First-principles data

formula  symmetry  case  method  remark  energy of formation [eV]
RhPt2  I4/mmm  neutral Rh vacancy, 27-atom cell, Pt-rich  TM  doubtful: it includes the strain energy of another functional's geometry  1.32
Ti2TaAl3  Cmmm  neutral Vac_Al (next to 4 Al, 4 Ta and 4 Ti), 36-atom cell, μi = μi(pure element)  DFT (PBEsol)  doubtful  2.95
TiNi2Ga  P4/mmm  neutral Ga_Ni, 32-atom cell, μi = μi(pure element)  SevenNet-l3i5 (machine-learned potential)  -  0.65
ordered Ge1.5Si2.5C3  Cm  neutral Si_Ge (next to 2 C), 42-atom cell, μi = μi(pure element)  hybrid DFT (HSE06)  doubtful: it includes the strain energy of another functional's geometry  -0.54
WFePd6  P4/mmm  neutral Pd-on-Fe antisite, 32-atom cell, from the pure elements  DFT (PBEsol)  -  -0.57
LaNiO6At  P312  neutral Ar_i, 27-atom cell, μi = μi(pure element)  DFT (r2SCAN)  -  3.21
Ta4W3Mo4  C2/m  neutral Vac_W (next to 3 Mo, 3 Ta and 2 W), 44-atom cell, μi = μi(pure element)  r2SCAN+D3(BJ)-ATM  -  4.32
La6SiGe2Se3  C2/m  neutral Si_Ge, 36-atom cell, μi = μi(pure element)  DFT (PBEsol)  -  0.45